DFT results

According to r2SCAN meta-GGA, AgGaSiS4 (I-4, no. 82) (remark: signs depend on the cell's orientation) has an EO coefficient r41 of 3.47 pm/V, an EO coefficient r63 of 2.77 pm/V, an EO coefficient r13 of -1.55 pm/V and an EO coefficient r51 of -1.39 pm/V.
According to r2SCAN meta-GGA, ordered Mg0.5Zn0.5Se0.5S0.5 (R3m, no. 160) (remark: signs depend on the cell's orientation) has an EO coefficient r22 of -1.34 pm/V, an EO coefficient r33 of 1.06 pm/V, an EO coefficient r13 of -0.72 pm/V and an EO coefficient r51 of -0.44 pm/V.